{"formula": "AgBi5S8 (silver bismuth sulfide)", "sg": "C2/m, #12", "case": "temperature: 600, bands: hse06, carriers: holes, doping: 19", "xc": "AMSET without the carriers' screening of phonons (r2SCAN's bands fitted to HSE06's, with spin-orbit coupling)", "hole mobility at 600 K (AMSET) [cm²/Vs]": 9, "μh (AMSET, 600 K, second-best axis) [cm²/Vs]": 9, "Fröhlich scattering fraction for holes in the impurity-free crystal at 600 K [%]": 94, "1/τ_POP (holes, pure crystal, 600 K) [per ps]": 263.3, "μh (p = 10¹⁹ cm⁻³, 600 K, AMSET) [cm²/Vs]": 9, "p-type conductivity at p = 10¹⁹ cm⁻³ and 600 K (AMSET) [S/cm]": 15}
{"formula": "Os3AgB2 (osmium silver boride)", "sg": "P-6m2, #187", "xc": "r2SCAN+rVV10", "formation energy from the elements [eV/atom]": 0.09}
{"formula": "C2H4B7N7", "sg": "Pm, #6", "xc": "a fit to the RPA's screening (on r2SCAN's bands)", "range-separation parameter of the model dielectric function [Å⁻¹]": 1.37}
{"formula": "Bi5Te4 (bismuth telluride)", "sg": "P-3m1, #164", "xc": "optB86b-vdW", "density ρ [g/cc]": 8.33, "E_compound − E_competing phases [meV/atom]": 46, "DOS at the Fermi level [per eV per atom]": 0.45}
{"formula": "NbMo2 intermetallic", "sg": "I4/mmm, #139", "xc": "DFT-PBEsol", "electron-phonon resistivity ρe-ph at 300 K in the lowest-resistivity direction (SOC included) [μΩ-cm]": 4.44, "ratio of the largest to the smallest principal resistivity with spin-orbit coupling (SOC)": 1.22, "phonon-limited resistivity at 77 K from the Ziman formula, including spin-orbit coupling [μΩ-cm]": 0.49, "phonon-limited temperature coefficient of resistivity α (300 K, SOC included) [% per K]": 0.384, "Drude relaxation time at 300 K with spin-orbit coupling [fs]": 18.7, "unscreened plasma energy ħω_p (PBEsol, spin-orbit interaction included) [eV]": 7.45}
{"formula": "GaAl2BO6", "sg": "Pnma", "xc": "DFT-r2SCAN", "formation energy from the elements [eV/atom]": -2.82}
{"formula": "MgAl3NOF12", "sg": "Cm, #8", "xc": "HSE06+D3", "formation energy from the elements [eV/atom]": -3.17}
{"formula": "RuPdAs6 (ruthenium palladium arsenide)", "sg": "Pn-3, #201", "xc": "DFT-r2SCAN", "r2SCAN full-QHA average linear CTE at 300 K [ppm/°C]": 7.7, "percentage of the positive CTE contribution offset by negative-Grüneisen modes at 300 K (r2SCAN) [%]": 0.00}
{"formula": "Sr2As (strontium arsenide)", "sg": "R-3m, #166", "xc": "optB86b-vdW", "magnetic moment [Bohr magnetons per atom]": 0.00}
{"formula": "caesium iodate", "sg": "I4cm, #108", "case": "temperature: 300", "xc": "DFT-r2SCAN", "lattice thermal conductivity along the c axis at 300 K (BTE, r2SCAN) [W/(m·K)]": 0.83}
{"formula": "Ni2Pd3", "sg": "P-1", "case": "element: Ni", "xc": "DFT-r2SCAN", "avg. screening shift (Ni 2p3/2) [eV]": -1.23}
{"formula": "Ca2Re8BeB7", "sg": "Cm", "xc": "DFT-r2SCAN", "volume [Å³/atom]": 12.9}
{"formula": "RbCeCuSe3 (rubidium cerium copper selenide)", "sg": "Cmcm, #63", "xc": "r2SCAN+rVV10", "magnetic moment [Bohr magnetons per atom]": 0.00}
{"formula": "TlAsSe2", "sg": "Cc, #9", "xc": "r2SCAN+rVV10 with the gap of HSE06, with independent particles", "largest principal refractive index at 1550 nm": 3.60}
{"formula": "Sn4As3Se", "sg": "I4/mmm, #139", "xc": "DFT-PBEsol", "formation energy from the elements [eV/atom]": -0.16}
{"formula": "Nd2NiRh3Ge4 (neodymium nickel rhodium germanide)", "sg": "P-4m2, #115", "case": "(0 0 1) face, treated as non-magnetic", "xc": "DFT-r2SCAN", "E_surf [J m⁻²]": 1.27}